{"compound": "Pt₂V₂Se₅Te₃", "space_group": "P3m1", "system": "FM state", "method": "HSE12s", "calculated band gap [eV]": 0.00}
{"compound": "Ga7P2Bi2Sb3", "space_group": "R3m", "system": "at 4 GPa", "method": "WC", "calculated band gap [eV]": 0.00}
{"compound": "Ni₂Co₃Fe₃", "space_group": "P4mm", "system": "at the lattice parameters of Fe₃Co₃Pt₂", "method": "PBEsol+DMFT", "calculated band gap [eV]": 0.00}
{"compound": "ordered TiS₁.₅Te₀.₅", "space_group": "P3m1", "system": "at p = 2 GPa", "method": "optB88-vdW", "calculated band gap [eV]": 0.00}
{"compound": "PS₃F", "space_group": "Pc", "method": "r2SCAN meta-GGA", "calculated band gap [eV]": 2.53}
{"compound": "PbTa₈", "space_group": "I4/mmm", "method": "HISS", "calculated band gap [eV]": 0.00}
{"compound": "Ti2CoPd2Si4", "space_group": "P-3m1", "system": "+1.6% uniaxial strain along [11-20]", "method": "HSE06 hybrid DFT", "calculated band gap [eV]": 0.00}
{"compound": "C₂H₈MnN₂O₄Te₂", "space_group": "P2₁/c", "system": "at p = 8 GPa", "method": "B3PW91", "calculated band gap [eV]": 2.83}
{"compound": "CuCd", "space_group": "P4/mmm", "method": "GW (G0W0 from PBE)", "calculated band gap [eV]": 0.00}
{"compound": "ZrNbFe2P2", "space_group": "Pmn21", "system": "+3% shear strain between [001] and [010]", "method": "HSE06 hybrid DFT", "calculated band gap [eV]": 0.00}
{"compound": "ZnAuAgSiS₄", "space_group": "I4̄", "system": "biaxial ε∥ = -1%, (001) plane", "method": "BLYP", "calculated band gap [eV]": 0.86}
{"compound": "Al₄ZnAs₄Te", "space_group": "R3m", "system": "at the lattice parameters of ZnAl₄As₄Se", "method": "HSE06 hybrid DFT", "calculated band gap [eV]": 1.77}